Computed values

Crystal  Space group  System  Method  Remark  Result
a-InGaZnO4 at a low density of 5.24 g/cm³  -  O atom (bonded to 1 In, 1 Ga and 2 Zn; 3.11 Å from the defect) at an O vacancy holding one H (charge -1; as H on metal; the missing O was bonded to 2 In and 1 Zn; nearest metals In at 1.5 Å, In at 1.8 Å, Zn at 2.1 Å, Ga at 3.3 Å and Zn at 3.5 Å)  LAK on r2SCAN geometries  such values missed their lab check; a learned potential made the glass; it may ionize in a larger cell; metals trap two of the electrons, and in HSE06 such forms are almost never as stable as charge +1  ¹⁷O QCC (C_Q) 1.56 MHz
amorphous In-Ga mixed oxide with a molar In-to-Ga ratio of 2:1  -  O atom (bonded to 2 In and 2 Ga; to 3 In and 2 Ga without the defect; 2.85 Å from the defect) at interstitial H (charge -1; as a hydroxyl; nearest metals Ga at 2.6 Å, In at 2.7 Å, In at 2.7 Å, In at 2.8 Å and Ga at 3.0 Å)  LAK on r2SCAN geometries  such values missed their lab check; a learned potential made the glass; it may ionize in a larger cell; metals trap two of the electrons, and in HSE06 such forms are almost never as stable as charge +1  ¹⁷O QCC (C_Q) -3.02 MHz
amorphous In-Ga mixed oxide with a molar In-to-Ga ratio of 1:2  -  O atom (neighbours Ga at 1.94 Å (which has 5 O), In at 2.10 Å (6 O), Ga at 2.13 Å (6 O), In at 2.14 Å (5 O)), defect-free quenched model 1 in its rearranged, lower-energy state, convolved with a 1 eV broadening function, energy axis calibrated on the observed ZnO peak  LAK with a full core hole on r2SCAN geometries  not checked against measurements; a learned potential made the glass  cross section at the 1st of 2 maxima in the O K-edge NEXAFS spectrum 0.61 Mb; oxygen K-edge photoabsorption cross section at peak 2 of 2 1.16 Mb
hydroxylated m-ZrO2(-111) slab with 4.5 bridge-bonded OH per nm² of surface  -  Si atom (bonded to 4 O, and to O of the surface) of intact adsorbed Si(OEt)4, surface coverage 0.75 nm⁻²  PBEsol ΔSCF on r2SCAN+rVV10 geometries  its lab check passed, but had no case like this; a bond of the surface opens  Si 2p3/2 core-level binding energy (CLBE, from the surface's pre-adsorption vacuum level, aligned to one measured peak) 107.41 eV
isolated Zr adatom at the A-type step (square microfacet) of Hf(0001)  -  -  RPBE  the same calculation in r2SCAN+rVV10 missed its lab check on barriers; the slab's magnetism may be an artefact  step-edge diffusion barrier (hopping along the step's foot) 0.606 eV; step-descent barrier by hopping, from the upper step edge 1.561 eV; Eex for descent of the step (from the upper edge) 0.669 eV
interstitial hydrogen close to the interface of Al2O3 with the (0001) face of 4H-SiC  -  5.1 Å into the 4H-SiC from interface 2 (4H-SiC C face (000-1) against Al2O3), q=+1 bonding 1 C + 1 Si, q=-1 bonding 3 Si  HSE06  one site in one model  total spin magnetization in charge state +1 0.00 μB; d(H–C), shortest bond of the H atom, q = +1 1.110 Å; partial charge of the hydrogen atom from intrinsic atomic orbitals, charge state +1 0.26 e
amorphous In-Zn mixed oxide with a molar In-to-Zn ratio of 1:3  -  O atom (bonded to 4 Zn; 3.13 Å from the defect) at an O vacancy with one H 4.1 Å away (charge -1; as H on metal; the missing O was bonded to 1 In and 3 Zn; the metals nearest to the vacant site are In at 1.4 Å, Zn at 1.8 Å, Zn at 2.1 Å, Zn at 2.7 Å and Zn at 3.3 Å)  HSE06 on r2SCAN geometries  such values missed their lab check; a learned potential made the glass; it may ionize in a larger cell; metals trap two of the electrons, and in HSE06 such forms are almost never as stable as charge +1  ¹⁷O QCC (C_Q) -2.25 MHz
amorphous multicomponent oxide with In, Ga and Zn cations in a mole ratio of 2:1:3  -  O atom (bonded to 2 In and 1 Ga at 1.87 to 2.21 Å), undefected host, quenched structure no. 6  r2SCAN with semicore states  such values missed their lab check; a learned potential made the glass  ¹⁷O QCC (C_Q) 4.96 MHz
amorphous Ga-Zn mixed oxide with a molar Ga-to-Zn ratio of 1:5  -  O atom (bonded to 4 Zn; 3.71 Å from the defect) at an O vacancy holding two H (charge +2; as one H on metal and a hydroxyl; the missing O was bonded to 1 Ga and 3 Zn; nearest metals Ga at 1.7 Å, Zn at 2.1 Å, Zn at 2.1 Å, Zn at 2.3 Å and Zn at 3.4 Å)  r²SCAN  not checked against measurements; a learned potential made the glass; without the cell's charged background, about 0.2 eV higher per unit of positive charge; with the core hole its sign may differ  initial-state O 1s core-level binding energy shift relative to the O average in the defect-free film -0.34 eV; initial-state contribution to the O 1s binding energy shift, referenced to the same atom with no defect present -0.05 eV
wurtzite aluminum nitride  P6_3mc, no. 186  Zn at the Al position complexed with Zr at the Al position (ZnAl–ZrAl), ground-state configuration in each charge state  HSE06  not checked against measurements  ΔEf (q = -1, EF = E_VBM) at a hydrostatic volume change ΔV/V0 = -1.5% 265 meV; ΔEf (q = -1, EF = E_VBM) at a hydrostatic volume change ΔV/V0 = +1.5% -260 meV; change in defect formation energy at -2% biaxial strain in the (001) plane for charge state -1, with the Fermi level at the VBM 916 meV; change in defect formation energy at +2% biaxial strain in the (001) plane for charge state -1, with the Fermi level at the VBM -916 meV; change in defect formation energy at -1% strain under uniaxial stress along [100] for charge state -1, most favorable orientation, Fermi level at the VBM 153 meV; change in defect formation energy at +1% strain under uniaxial stress along [100] for charge state -1, most favorable orientation, Fermi level at the VBM -176 meV
rhombohedral BaTiO3  R3m  Mo on Ba's site  HSE06  -  E_ZPL (electron capture, initial charge +4) 2.19 eV; lattice relaxation energy for electron capture by the +4 charge state 1.04 eV; ⟨ħω⟩ (e⁻ capture, initial q = +4) 82 meV; lower limit of the Huang-Rhys parameter for electron capture at q = +4 12.8; classical ΔEb for nonradiative electron capture at charge +4 0.31 eV; peak photon energy emitted if electron capture by the +4 charge state is radiative 1.14 eV
Ru(cymene)(tmm) adsorbed on Ru(0001) precovered with 3.8 NH per nm²  -  1.59 nm² cell, cymene: p-cymene, tmm: trimethylenemethane  r2SCAN+rVV10//rev-vdW-DF2  the same calculation in rev-vdW-DF2 missed its lab check on clean surfaces  adsorption energy (negative values indicate binding) -1.40 eV; ΔE_ads relative to the clean surface (positive = weaker adsorption) 0.88 eV